Computed values

Cs2TlCl5 (Pnma)
functional: r²SCAN+rVV10
principal EFG component Vzz at the Tl site: -12.5 ×10²¹ V/m²
asymmetry parameter of the electric field gradient at Tl: 0.66